## Ni(111) with a terrace F coverage of 1.2 nm⁻², etch step *Ni + *F → NiF(g) (the Ni is an adatom, and takes F from the terrace), 0.83 nm² cell
r2SCAN+rVV10 results
Ni-F distance at the transition state (a bond that the reaction forms): 2.43 Å
Ni-F distance at the transition state (a bond that the reaction breaks, shortest of 3): 2.05 Å
Ni-F distance at the transition state (a bond that the reaction breaks, longest of 3): 2.27 Å
lower bound on the transition state's imaginary frequency: 159 cm-1